Computed values

1. TiCu2Se2Te (Imm2), using the Cu2SnSe2Te cell parameters: HSEsol calculated band gap 1.10 eV
2. Pb6S5Se (C2/m), under uniaxial strain of -1.6% in the [100] direction: HSE calculated band gap 0.69 eV
3. Ag3P11 (Cm): GGA-PBEsol calculated band gap 0.66 eV
4. Sc3GaAl3N7 (R3m), -1% uniaxial strain along [1-100]: HSE calculated band gap 2.17 eV
5. InTlNa2Br4 (Imma): SCAN0 calculated band gap 3.92 eV
6. ordered Ga0.2Al0.8P0.8As0.2 (R3m): TPSS calculated band gap 1.45 eV
7. ordered Ga0.2Al0.8P0.2As0.8 (Imm2), using the InAl4PAs4 cell parameters: HSE calculated band gap 2.11 eV
8. GaInZnSe3Te (P1), P1 atomic arrangement with 67% mixed pairs: r²SCANh calculated band gap 1.94 eV